First-principles data

Task: estimate the rev-vdW-DF2 result for Ac2SiI2 (P-3m1) (+2% biaxial (0001) strain at constant perpendicular cell length).
Answer: mean nearest-neighbour (NN) spacing 3.298 Å, minimum distance from Ac to its nearest neighbors 3.210 Å and d_max from Ac to its first coordination shell 3.430 Å